CaMn2N3 [Cmcm, no. 63] was studied in DFT (LDA) (remark: doubtful: it includes the strain energy of another functional's geometry), where its formation enthalpy equals -0.91 eV atom⁻¹.